DFT results

PBE run on stangersite (SnGeS₃) finished: mass density = 3.37 g/cm3, energy above the convex hull of competing phases = -8 meV per atom, cohesion energy = 3.61 eV/atom [expt.: density = 3.879 g/cm³ (monoclinic, calculated from X-ray cell)]
HSE06 run on TaCu₂KSe₄ in Ama2 finished: ΔE_f = -0.88 eV/atom
r2SCAN+rVV10 run on RhAgP₂Se₆ in P2/c finished: ΔE_f = -0.29 eV/atom
r2SCAN run on LiBrO₄ in I4̄ finished: magnetic moment = 0.00 Bohr magnetons per atom
r2SCAN+D4 run on Hg₃BiSe₄Cl in P6₃mc finished: atomic volume = 28.0 Å³ per atom
r2SCAN run on Pd7Sb in Fm-3m finished: ΔE_f = -0.23 eV/atom
HSE06 run on SrIn2Ta2O7 in I4/mmm finished: calculated energy band gap = 2.26 eV
r2SCAN+U run on NiLa₂NaO₆ in R3̄ finished: magnetic moment = 0.10 Bohr magnetons per atom